According to r2SCAN ΔSCF on r2SCAN+rVV10 geometries, a C atom (in a molecule with no bond to the surface; bonded to O and Mo; one of 6 alike) of intact adsorbed Mo(CO)6 on a-SiO2 (4.1 OH/nm²) (adsorbed at an areal density of 0.69/nm²) (remark: its lab check passed, but had no case like this; one small patch, and a learned potential made the glass; the surface is metastable, as it has a lower form) has a C 1s binding energy (referenced to the vacuum level of the adsorbate-free surface, calibrated to one measured line) of 292.79 eV.